{"formula": "lithium triniobate", "sg": "C2/c", "xc": "r2SCAN + spin-orbit coupling", "valence spin splitting [meV]": 0.00, "valence spin splitting coefficient α [eV Å]": 0.00, "conduction spin splitting [meV]": 0.00, "conduction spin splitting coefficient α [eV Å]": 0.00}
{"formula": "NbTaLi2O6", "sg": "P4mm", "xc": "r2SCAN + spin-orbit coupling", "valence spin splitting [meV]": 0.00, "conduction spin splitting [meV]": 0.00}
{"formula": "Y2CaSi2S8", "sg": "Cc", "xc": "r2SCAN + spin-orbit coupling", "valence spin splitting [meV]": 20, "conduction spin splitting [meV]": 1}
{"formula": "antimony(III) oxide fluoride", "sg": "P21/m", "xc": "r2SCAN + spin-orbit coupling", "valence spin splitting [meV]": 0.00, "valence spin splitting coefficient α [eV Å]": 0.00, "conduction spin splitting [meV]": 0.00, "conduction spin splitting coefficient α [eV Å]": 0.00}
{"formula": "magnesium gallium sulfide", "sg": "I-42m", "xc": "r2SCAN + spin-orbit coupling", "valence spin splitting [meV]": 1, "conduction spin splitting [meV]": 0.00}
{"formula": "CdNaKO2", "sg": "C2/c", "xc": "r2SCAN + spin-orbit coupling", "valence spin splitting [meV]": 0.00, "valence spin splitting coefficient α [eV Å]": 0.00, "conduction spin splitting [meV]": 0.00, "conduction spin splitting coefficient α [eV Å]": 0.00}
{"formula": "C4H12O14P2Zn", "sg": "P-1", "xc": "r2SCAN + spin-orbit coupling", "valence spin splitting [meV]": 0.00, "valence spin splitting coefficient α [eV Å]": 0.00, "conduction spin splitting [meV]": 0.00, "conduction spin splitting coefficient α [eV Å]": 0.00}
{"formula": "C2H2Cs2N10", "sg": "P212121", "xc": "r2SCAN + spin-orbit coupling", "valence spin splitting [meV]": 1, "conduction spin splitting [meV]": 0.00}
{"formula": "silicon dioxide", "sg": "C2/c", "xc": "r2SCAN + spin-orbit coupling", "valence spin splitting [meV]": 0.00, "valence spin splitting coefficient α [eV Å]": 0.00, "conduction spin splitting [meV]": 0.00, "conduction spin splitting coefficient α [eV Å]": 0.00}
{"formula": "CaSr2TeO6", "sg": "R-3", "xc": "r2SCAN + spin-orbit coupling", "valence spin splitting [meV]": 0.00, "valence spin splitting coefficient α [eV Å]": 0.00, "conduction spin splitting [meV]": 0.00, "conduction spin splitting coefficient α [eV Å]": 0.00}
{"formula": "Sn2Pt2TaLa", "sg": "Pmn21", "xc": "r2SCAN + spin-orbit coupling", "valence spin splitting [meV]": 130, "conduction spin splitting [meV]": 54, "conduction spin splitting coefficient α [eV Å]": 0.45}
{"formula": "SiBrCl", "sg": "Cc", "xc": "r2SCAN + spin-orbit coupling", "valence spin splitting [meV]": 0.00, "conduction spin splitting [meV]": 0.00}
{"formula": "Ba4(CN2)N2", "sg": "Pnma", "xc": "r2SCAN + spin-orbit coupling", "valence spin splitting [meV]": 0.00, "valence spin splitting coefficient α [eV Å]": 0.00, "conduction spin splitting [meV]": 0.00, "conduction spin splitting coefficient α [eV Å]": 0.00}
{"formula": "Ca2Cs3H7", "sg": "Cmmm", "xc": "r2SCAN + spin-orbit coupling", "valence spin splitting [meV]": 0.00, "valence spin splitting coefficient α [eV Å]": 0.00, "conduction spin splitting [meV]": 0.00, "conduction spin splitting coefficient α [eV Å]": 0.00}
{"formula": "Sn2KCs2Br7", "sg": "I4/mmm", "xc": "r2SCAN + spin-orbit coupling", "valence spin splitting [meV]": 0.00, "valence spin splitting coefficient α [eV Å]": 0.00, "conduction spin splitting [meV]": 0.00, "conduction spin splitting coefficient α [eV Å]": 0.00}
{"formula": "BiPbO2At", "sg": "I4mm", "xc": "r2SCAN + spin-orbit coupling", "valence spin splitting [meV]": 0.00, "conduction spin splitting [meV]": 400, "conduction spin splitting coefficient α [eV Å]": 2.5}